## hexagonal Co3LuB2 (space group No. 191)
LAK results
lattice constant a: 5.051 Å
lattice constant c: 2.977 Å
experimental value: a = 4.959, c = 3.035 Å (298 K)

## magnesite (MgCO3) (space group R-3c)
PBE+D3 results
formation energy: -2.1 eV per atom
experimental value: formation enthalpy -1095.8 kJ/mol (magnesite, 298.15 K)